Calculations on LaAl2B2 in P-3m1 with r2SCAN yield a phonon-limited basal-plane resistivity at 300 K of 20.23 μΩ cm, a ρc (phonon-limited, 300 K) of 20.51 μΩ cm, an e-ph coupling constant of 0.404 and a mean free path le of conduction electrons at 300 K of 7.261 nm.
With PBEsol, we obtain for ZrNbSe4 in I-4m2 (-1.5% strain along [001], no Poisson relaxation) a phonon-limited basal-plane resistivity at 300 K of 105.8 μΩ cm, a ρc (phonon-limited, 300 K) of 171.7 μΩ cm, an e-ph coupling constant of 0.842 and a mean free path le of conduction electrons at 300 K of 2.267 nm.
Calculations on ScGa3Al2 in P-3m1 (same cell size and shape as YGa3Al2) with PBEsol yield a phonon-limited basal-plane resistivity at 300 K of 18.86 μΩ cm, a ρc (phonon-limited, 300 K) of 40.60 μΩ cm, an e-ph coupling constant of 0.362 and a mean free path le of conduction electrons at 300 K of 10.90 nm.
Calculations on ZrAg5 in P-62m with r2SCAN yield a phonon-limited basal-plane resistivity at 300 K of 20.17 μΩ cm, a ρc (phonon-limited, 300 K) of 32.83 μΩ cm, an e-ph coupling constant of 0.401 and a mean free path le of conduction electrons at 300 K of 5.752 nm.
Calculations on Y3C in R-3c (same cell size and shape as Y3O) with r2SCAN (remark: doubtful) yield a phonon-limited basal-plane resistivity at 300 K of 258.5 μΩ cm, a ρc (phonon-limited, 300 K) of 226.9 μΩ cm, an e-ph coupling constant of 1.346 and a mean free path le of conduction electrons at 300 K of 0.911 nm.
With PBEsol, we obtain for SrAgSi3 in I4mm (same cell size and shape as SrAgGe3) a phonon-limited basal-plane resistivity at 300 K of 22.08 μΩ cm, a ρc (phonon-limited, 300 K) of 110.4 μΩ cm, an e-ph coupling constant of 0.644 and a mean free path le of conduction electrons at 300 K of 6.419 nm.
Calculations on Mg3Cu2 in P-3m1 with r2SCAN yield a phonon-limited basal-plane resistivity at 300 K of 7.372 μΩ cm, a ρc (phonon-limited, 300 K) of 7.615 μΩ cm, an e-ph coupling constant of 0.349 and a mean free path le of conduction electrons at 300 K of 12.74 nm.
With PBEsol, we obtain for Ca4GaSn in P4/mmm (remark: doubtful) a phonon-limited basal-plane resistivity at 300 K of 63.19 μΩ cm, a ρc (phonon-limited, 300 K) of 281.9 μΩ cm, an e-ph coupling constant of 0.315 and a mean free path le of conduction electrons at 300 K of 3.678 nm.
With r2SCAN, we obtain for MoNi2Ga in P4/mmm (same cell size and shape as MoNi2Al) a phonon-limited basal-plane resistivity at 300 K of 18.29 μΩ cm, a ρc (phonon-limited, 300 K) of 21.89 μΩ cm, an e-ph coupling constant of 0.556 and a mean free path le of conduction electrons at 300 K of 4.842 nm.
With r2SCAN, we obtain for CaNiGeSi2 in I4mm a phonon-limited basal-plane resistivity at 300 K of 20.68 μΩ cm, a ρc (phonon-limited, 300 K) of 32.32 μΩ cm, an e-ph coupling constant of 0.435 and a mean free path le of conduction electrons at 300 K of 7.617 nm.
With r2SCAN, we obtain for Y3NiZn2Al3 in P-62m a phonon-limited basal-plane resistivity at 300 K of 61.24 μΩ cm, a ρc (phonon-limited, 300 K) of 35.89 μΩ cm, an e-ph coupling constant of 0.472 and a mean free path le of conduction electrons at 300 K of 4.477 nm.
Calculations on Au2GaSb in R3m with r2SCAN yield a phonon-limited basal-plane resistivity at 300 K of 16.36 μΩ cm, a ρc (phonon-limited, 300 K) of 19.65 μΩ cm, an e-ph coupling constant of 0.734 and a mean free path le of conduction electrons at 300 K of 6.790 nm.
Calculations on MgNb2Si2 in P4/mbm (same cell size and shape as MgMo2Si2) with PBEsol yield a phonon-limited basal-plane resistivity at 300 K of 47.59 μΩ cm, a ρc (phonon-limited, 300 K) of 15.14 μΩ cm, an e-ph coupling constant of 0.456 and a mean free path le of conduction electrons at 300 K of 5.488 nm.
With r2SCAN, we obtain for CaMg6Y in P4/mmm a phonon-limited basal-plane resistivity at 300 K of 17.28 μΩ cm, a ρc (phonon-limited, 300 K) of 14.06 μΩ cm, an e-ph coupling constant of 0.315 and a mean free path le of conduction electrons at 300 K of 8.790 nm.
With r2SCAN, we obtain for Ti2W in P-3m1 a phonon-limited basal-plane resistivity at 300 K of 59.55 μΩ cm, a ρc (phonon-limited, 300 K) of 29.14 μΩ cm, an e-ph coupling constant of 1.183 and a mean free path le of conduction electrons at 300 K of 1.909 nm.
Calculations on YNi6P4 in P-6m2 with r2SCAN yield a phonon-limited basal-plane resistivity at 300 K of 43.41 μΩ cm, a ρc (phonon-limited, 300 K) of 24.01 μΩ cm, an e-ph coupling constant of 0.311 and a mean free path le of conduction electrons at 300 K of 5.474 nm.
With r2SCAN, we obtain for ScRuZn2 in I4/mmm (same cell size and shape as YRuZn2) a phonon-limited basal-plane resistivity at 300 K of 20.43 μΩ cm, a ρc (phonon-limited, 300 K) of 37.94 μΩ cm, an e-ph coupling constant of 0.441 and a mean free path le of conduction electrons at 300 K of 5.653 nm.
With PBEsol, we obtain for TaTiB4 in P6/mmm a phonon-limited basal-plane resistivity at 300 K of 5.072 μΩ cm, an e-ph coupling constant of 0.295 and a mean free path le of conduction electrons at 300 K of 17.57 nm.
With r2SCAN, we obtain for Ta4WC2N3 in P3m1 a phonon-limited basal-plane resistivity at 300 K of 17.87 μΩ cm, a ρc (phonon-limited, 300 K) of 476.1 μΩ cm, an e-ph coupling constant of 0.265 and a mean free path le of conduction electrons at 300 K of 8.955 nm.
Calculations on MgAgZn in I4mm (same cell size and shape as MgRhZn) with PBEsol yield a phonon-limited basal-plane resistivity at 300 K of 4.160 μΩ cm, a ρc (phonon-limited, 300 K) of 5.638 μΩ cm, an e-ph coupling constant of 0.226 and a mean free path le of conduction electrons at 300 K of 22.40 nm.
Calculations on NiAs-type VP in P63/mmc (started as NiAs type) with r2SCAN yield a phonon-limited basal-plane resistivity at 300 K of 35.95 μΩ cm, a ρc (phonon-limited, 300 K) of 21.57 μΩ cm, an e-ph coupling constant of 0.277 and a mean free path le of conduction electrons at 300 K of 5.418 nm.
With r2SCAN, we obtain for niobium gallium carbide (Nb2GaC) in R3m a phonon-limited basal-plane resistivity at 300 K of 14.98 μΩ cm, a ρc (phonon-limited, 300 K) of 77.01 μΩ cm, an e-ph coupling constant of 0.425 and a mean free path le of conduction electrons at 300 K of 6.866 nm.
Calculations on Au3Cu in P6_3/mmc with PBEsol yield a phonon-limited basal-plane resistivity at 300 K of 5.165 μΩ cm, a ρc (phonon-limited, 300 K) of 2.543 μΩ cm, an e-ph coupling constant of 0.162 and a mean free path le of conduction electrons at 300 K of 33.40 nm. Experiment gives Au3Cu (disordered fcc (A1), Fm-3m) a resistivity of 2.3 μΩ cm (298 K, phonon part only, residual resistivity subtracted).
Calculations on HfSc2Ru3 in P4/mmm with PBEsol (remark: doubtful) yield a phonon-limited basal-plane resistivity at 300 K of 5.936 μΩ cm and an e-ph coupling constant of 0.244.
With PBEsol, we obtain for LaAuCuGa in R3m (same cell size and shape as LaNiCuGa) a phonon-limited basal-plane resistivity at 300 K of 36.93 μΩ cm, a ρc (phonon-limited, 300 K) of 134.3 μΩ cm, an e-ph coupling constant of 1.103 and a mean free path le of conduction electrons at 300 K of 3.735 nm.
With PBEsol, we obtain for TiCoAl in I4mm ([001] axis strained uniaxially by -0.5%) a phonon-limited basal-plane resistivity at 300 K of 44.55 μΩ cm, a ρc (phonon-limited, 300 K) of 33.03 μΩ cm, an e-ph coupling constant of 0.479 and a mean free path le of conduction electrons at 300 K of 3.705 nm.
With r2SCAN, we obtain for TaNi6Zn in P-6m2 a phonon-limited basal-plane resistivity at 300 K of 31.05 μΩ cm, a ρc (phonon-limited, 300 K) of 20.08 μΩ cm, an e-ph coupling constant of 0.157 and a mean free path le of conduction electrons at 300 K of 11.99 nm.
Calculations on V2In in I4/mmm ([001] axis strained uniaxially by +3%) with r2SCAN yield a phonon-limited basal-plane resistivity at 300 K of 12.34 μΩ cm, a ρc (phonon-limited, 300 K) of 86.02 μΩ cm, an e-ph coupling constant of 0.285 and a mean free path le of conduction electrons at 300 K of 7.263 nm.
Calculations on gold (Au) ([111] axis strained uniaxially by +1.5%) with r2SCAN (remark: doubtful: the cell may not be fully relaxed) yield a phonon-limited basal-plane resistivity at 300 K of 2.833 μΩ cm, a ρc (phonon-limited, 300 K) of 3.057 μΩ cm, an e-ph coupling constant of 0.213 and a mean free path le of conduction electrons at 300 K of 30.45 nm. In experiments on unstrained Au (Fm-3m), the resistivity is 2.19 μΩ cm (293 K) and the electron–phonon coupling constant is 0.13 (femtosecond pump-probe reflectivity). In experiments on unstrained Au (fcc, Fm-3m), the resistivity is 2.2 μΩ cm (293 K).
With r2SCAN, we obtain for Lu4SnN2S in P-6m2 (same cell size and shape as Sc4SnN2S) a phonon-limited basal-plane resistivity at 300 K of 11.55 μΩ cm, a ρc (phonon-limited, 300 K) of 229.0 μΩ cm, an e-ph coupling constant of 0.230 and a mean free path le of conduction electrons at 300 K of 11.78 nm.
Calculations on Zr2CuZn6 in P6/mmm with r2SCAN yield a phonon-limited basal-plane resistivity at 300 K of 59.51 μΩ cm, a ρc (phonon-limited, 300 K) of 20.52 μΩ cm, an e-ph coupling constant of 0.638 and a mean free path le of conduction electrons at 300 K of 4.086 nm.
Calculations on Ta4InGeN2 in P-6m2 (same cell size and shape as V4InGeN2) with PBEsol yield a phonon-limited basal-plane resistivity at 300 K of 23.14 μΩ cm, a ρc (phonon-limited, 300 K) of 96.32 μΩ cm, an e-ph coupling constant of 0.776 and a mean free path le of conduction electrons at 300 K of 3.713 nm.